DFT results

When the F + Kr system (two neutral atoms in free space) (ΔE = E_pair − ΣE_atom, lowest electronic state identified) is calculated with scalar-relativistic LDA (remark: not checked against measurements), the interaction energy (0.45 Å apart) is 906.7 eV, the interaction energy (0.5 Å apart) is 673.6 eV, the interaction energy (0.6 Å apart) is 392.5 eV, the interaction energy (0.7 Å apart) is 232.0 eV, the interaction energy (0.8 Å apart) is 135.5 eV and the interaction energy (0.9 Å apart) is 79.30 eV.
We ran GGA-PBEsol on AuCu3-type ScPd3 (remark: not checked against measurements) and found that its product ρλ of resistivity and mean free path (constant mean free path) is 11.2 ×10⁻¹⁶ Ω m².
We ran HSE06 at r²SCAN's lattice on Al on In's site next to C on O's site in bixbyite In2O3 (space group Ia-3) (charge +4, C1 symmetry) (remark: further local modes may be missing) and found that its mean distance from C to 2 O neighbours (for the defect's C) is 1.273 Å and its mean distance from Al to 3 O neighbours (for the defect's Al) is 1.768 Å.
We ran ωB97M-V//r²SCAN+rVV10 on bis(ethylcyclopentadienyl)ruthenium adsorbed on a full inhibitor layer of benzotriazole (bound by benzotriazole + OH* → C6H4N3* + H2O; 2.1 per nm²), less one molecule per cell, on amorphous SiO2 film surface with an areal OH density of 4.1/nm² (slab cell with a surface area of 1.45 nm²) (remark: not checked against measurements; a better pose may have been missed; one patch of a glass that a learned potential made; the reference layer relaxed to a lower form; the slab has a lower form) and found that its molecular adsorption energy (negative if bound) is -1.01 eV.
We ran DD-RSH-CAM on an interstitial magnesium atom in anatase titanium dioxide (space group I4_1/amd) (remark: a lower state may be missing; this method missed its lab check on levels) and found that its zero phonon line (hole capture at charge +1) is 4.22 eV, its relaxation energy (hole capture at charge +1) is 0.93 eV, its mean phonon energy (hole capture at charge +1) is 92 meV, its lower bound on the Huang Rhys factor (hole capture at charge +1) is 10.1, its classical barrier to nonradiative capture (hole capture at charge +1) is 2.91 eV and its emission peak if radiative (hole capture at charge +1) is 3.29 eV.
When a tungsten-vacancy complex in alpha-titanium (space group P6_3/mmc) (in the lowest-energy configuration along its migration path) is calculated with r²SCAN (remark: a rival form or path lies close; the same calculation in PBEsol missed its lab check), the relaxation volume is -9.1 Å³.
We ran GGA-PBEsol on Heusler Rh2CuSn (space group Fm-3m) (remark: not checked against measurements) and found that its ballistic conductance per area (across the (001) plane) is 0.586 ×10¹⁵ S/m², its ballistic conductance per area (across the (110) plane) is 0.536 ×10¹⁵ S/m², its ballistic conductance per area (across the (111) plane) is 0.556 ×10¹⁵ S/m² and its ballistic conductance per area (mean over all planes) is 0.557 ×10¹⁵ S/m².
When one platinum atom incorporated on the tungsten sublattice of tetragonal WSi2 at 1.2 Å below the silicon-terminated (112) face is calculated with r²SCAN+rVV10 on rescaled rev-vdW-DF2 geometries (remark: the same calculation in rev-vdW-DF2 missed its lab check on pure metals), the substitution energy (Pt taken from solid Pt, W returned to solid W) is 0.07 eV and the segregation energy (from the like site 5.1 Å deep, negative if this site is favored) is -1.09 eV.
When Mo(111) with one Mo atom 5.2 Å below the surface replaced by B is calculated with BEEF-vdW on rescaled rev-vdW-DF2 geometries (remark: the same calculation in rev-vdW-DF2 missed its lab check on pure metals), the substitution energy (B taken from gaseous BH3 minus 3/2 H2, Mo returned to solid Mo) is 1.35 eV.
We ran HSE06 on an N vacancy near the interface of SiO2 on Si3N4 (within non-crystalline SiO2, 1.1 Å from interface no. 1) (remark: one site in one model; shallow levels aren't counted; the defect moves or rebonds away from this site; probably a metastable form) and found that its stable charge with the Fermi level at the VBM of amorphous Si3N4 is 1 e and its stable charge with the Fermi level at the CBM of amorphous Si3N4 is -1 e.
When H trapped at a vacancy of Al in RuAl (space group Pm-3m) (H next to 1 Ru and 1 Al, one Ru atom moved from its own site to a site of Al) is calculated with r²SCAN+rVV10 on rescaled r²SCAN geometries (remark: not checked against measurements; the lone vacancy reconstructs, with one Ru atom moved from its own site to a site of Al), the binding energy of interstitial H to the vacancy (positive if they attract, without zero-point energy) is 0.59 eV and the binding energy of interstitial H to the vacancy (positive if they attract, with zero-point energy from r2SCAN) is 0.65 eV.
When the complex formed by a single vacancy and an interstitial hydrogen atom in diamond cubic silicon (charge 0, Cs symmetry, local vibrational mode: the highest of 3, mainly a stretch of Si-H) is calculated with r²SCAN, the share of the mode's kinetic energy (on the defect's H) is 0.97, the share of the mode's kinetic energy (on a Si 1.49 Å from the defect's H) is 0.03 and the angle of the motion from a ⟨111⟩ direction (for the defect's H) is 3 degrees.